DFT results

As2SiZn (P-4m2) | phonons at Γ and the response to a field (r2SCAN+rVV10) | static relative permittivity supplied to AMSET: 13.1 | effective polar phonon energy: 37 meV
Cu2ScTe4Y (P3m1), temperature: 300, bands: hse06, carriers: holes, doping: 19 | phonons at Γ and the response to a field (r2SCAN+rVV10) | static relative permittivity supplied to AMSET: 19.7 | effective polar phonon energy: 23 meV
GaAl2N3 (Cm) | phonons at Γ and the response to a field (r2SCAN) | static relative permittivity supplied to AMSET: 8.7 | effective polar phonon energy: 104 meV
chalcopyrite As2GeZn | phonons at Γ and the response to a field (r2SCAN) | static relative permittivity supplied to AMSET: 15.1 | effective polar phonon energy: 33 meV
K2Te3 (Pnma), temperature: 600, bands: hse06, carriers: electrons, doping: 19 | phonons at Γ and the response to a field (r2SCAN+rVV10) | static relative permittivity supplied to AMSET: 14.5 | effective polar phonon energy: 16 meV
ternary skutterudite Ge3Ir2S3 | phonons at Γ and the response to a field (r2SCAN) | static relative permittivity supplied to AMSET: 16.9 | effective polar phonon energy: 29 meV
La2HgS4 (C2/m) | phonons at Γ and the response to a field (r2SCAN) | static relative permittivity supplied to AMSET: 12.0 | effective polar phonon energy: 33 meV
chalcopyrite BCuS2 | phonons at Γ and the response to a field (r2SCAN) | static relative permittivity supplied to AMSET: 9.1 | effective polar phonon energy: 65 meV
ScAlCO (R-3m), temperature: 300, bands: hse06, carriers: electrons, doping: 19 | phonons at Γ and the response to a field (r2SCAN) | static relative permittivity supplied to AMSET: 21.8 | effective polar phonon energy: 71 meV
HfSe2 (P-3m1), temperature: 600, bands: hse06, carriers: electrons, doping: 19 | phonons at Γ and the response to a field (r2SCAN+rVV10) | static relative permittivity supplied to AMSET: 31.3 | effective polar phonon energy: 26 meV
AlLa3Te6 (Cmc2_1) | phonons at Γ and the response to a field (r2SCAN+rVV10) | static relative permittivity supplied to AMSET: 13.6 | effective polar phonon energy: 20 meV
AgHg2AlTe4 (I-42m) | phonons at Γ and the response to a field (r2SCAN+rVV10) | static relative permittivity supplied to AMSET: 17.2 | effective polar phonon energy: 9 meV
BiGeTe3 (P-31m) | phonons at Γ and the response to a field (r2SCAN+rVV10) | static relative permittivity supplied to AMSET: 28.4 | effective polar phonon energy: 14 meV
Cd2MgSSe2 (Cmc2_1) | phonons at Γ and the response to a field (r2SCAN+rVV10) | static relative permittivity supplied to AMSET: 8.3 | effective polar phonon energy: 31 meV
SeSi (Pnma) | phonons at Γ and the response to a field (r2SCAN+D4) | static relative permittivity supplied to AMSET: 21.3 | effective polar phonon energy: 36 meV
GaIn3P4 (P-43m) | phonons at Γ and the response to a field (r2SCAN) | static relative permittivity supplied to AMSET: 12.5 | effective polar phonon energy: 43 meV
GeSSe (I2_12_12_1), temperature: 900, bands: hse06, carriers: holes, doping: 19 | phonons at Γ and the response to a field (r2SCAN+rVV10) | static relative permittivity supplied to AMSET: 9.0 | effective polar phonon energy: 27 meV
Cd2GeP4Si (I-4), temperature: 900, bands: hse06, carriers: holes, doping: 19 | phonons at Γ and the response to a field (r2SCAN) | static relative permittivity supplied to AMSET: 12.7 | effective polar phonon energy: 38 meV
BiLi5S4 (Immm) | phonons at Γ and the response to a field (r2SCAN) | static relative permittivity supplied to AMSET: 32.7 | effective polar phonon energy: 37 meV
Ga4GeSb2Te (I-42m) | phonons at Γ and the response to a field (r2SCAN) | static relative permittivity supplied to AMSET: 16.8 | effective polar phonon energy: 23 meV
AgAlCd2S4 (I-42m) | phonons at Γ and the response to a field (r2SCAN+rVV10) | static relative permittivity supplied to AMSET: 8.4 | effective polar phonon energy: 35 meV
OsSbTe (P2_1/c), temperature: 300, bands: hse06, carriers: electrons, doping: 19 | phonons at Γ and the response to a field (r2SCAN+rVV10) | static relative permittivity supplied to AMSET: 26.1 | effective polar phonon energy: 27 meV
AgLaOTe (P4/nmm), temperature: 900, bands: hse06, carriers: holes, doping: 19 | phonons at Γ and the response to a field (r2SCAN) | static relative permittivity supplied to AMSET: 19.5 | effective polar phonon energy: 31 meV
GeIn2S (I-42d), temperature: 600, carriers: holes, doping: 19 | phonons at Γ and the response to a field (r2SCAN+rVV10) | static relative permittivity supplied to AMSET: 16.8 | effective polar phonon energy: 32 meV